Computed values

one Pt atom on free-standing monolayer h-BN with a single B vacancy
functional: RPBE on r2SCAN+rVV10 geometries
remark: the same calculation in r2SCAN+rVV10 missed its lab check
binding energy (at its deepest site, against the free atom, positive if bound): 6.34 eV
energy relative to the free atom (at the transition state for passing through): -4.88 eV
energy relative to an adatom on the pristine sheet (at its deepest site): -5.31 eV
energy relative to an adatom on the pristine sheet (at the transition state for passing through): -3.86 eV